Calculated properties

With HSE06 + spin-orbit coupling, we obtain for AlGaN (62.5% Al)/GaN, pseudomorphic on Al<sub>0.625</sub>Ga<sub>0.375</sub>N(0001) (remark: this method failed a lab check: barrier for holes) a hole barrier from the first layer into the second of -0.557 eV.
With HSE06 + spin-orbit coupling, we obtain for Al0.1875Ga0.8125N/In0.375Ga0.625N on In0.1Ga0.9N(0001) (remark: this method failed a lab check: barrier for holes) a hole barrier from the first layer into the second of -0.437 eV.
With a dielectric-dependent hybrid + spin-orbit coupling, we obtain for AgTaO<sub>3</sub>/NaTaO<sub>3</sub>, pseudomorphic on LSAT(001) a hole barrier from the first layer into the second of 1.11 eV, a calculated first layer's gap of 3.07 eV and a calculated second layer's gap of 4.49 eV.
Calculations on Ge/InGaAs (25% In), pseudomorphic on Ge(110) with HSE06 + spin-orbit coupling yield a hole barrier from the first layer into the second of 0.430 eV, a calculated first layer's gap of 0.716 eV and a calculated second layer's gap of 0.977 eV.
With HSE06 + spin-orbit coupling, we obtain for InAsP (68.75% P)/GeSn (12.5% Sn), pseudomorphic on In<sub>0.8125</sub>Ga<sub>0.1875</sub>P(110) a hole barrier from the first layer into the second of -0.766 eV, a calculated first layer's gap of 1.06 eV and a calculated second layer's gap of 0.123 eV.
With HSE06 + spin-orbit coupling, we obtain for AlGaN (81.25% Al)/AlGaN (93.75% Al), pseudomorphic on AlN(0001) (remark: this method failed a lab check: barrier for holes) a hole barrier from the first layer into the second of 0.0490 eV.
With a dielectric-dependent hybrid + spin-orbit coupling, we obtain for β-(In<sub>0.125</sub>Ga<sub>0.875</sub>)<sub>2</sub>O<sub>3</sub>/β-Ga<sub>2</sub>O<sub>3</sub>, pseudomorphic on β-Ga<sub>2</sub>O<sub>3</sub>(010) (remark: this method failed a lab check: barrier for holes) a hole barrier from the first layer into the second of -0.0427 eV.
Calculations on β-(Al<sub>0.25</sub>Ga<sub>0.75</sub>)<sub>2</sub>O<sub>3</sub>/β-Al<sub>1.25</sub>In<sub>0.25</sub>Ga<sub>0.5</sub>O<sub>3</sub>, pseudomorphic on β-Ga<sub>2</sub>O<sub>3</sub>(−201) with a dielectric-dependent hybrid + spin-orbit coupling (remark: this method failed a lab check: barrier for holes) yield a hole barrier from the first layer into the second of 0.106 eV.